Simulation summary

When Sn7S5Se2 [R-3m] is calculated with DFT-PBEsol, the cell volume per atom is 24.4 Å3/atom.